Calculated properties

Formula	Space group	Functional	Remark	Directional harmonic mean hole mass ⟨1/mh*⟩⁻¹ [m_e]
Zr2CaPbO6	No. 123	r2SCAN	doubtful	1.802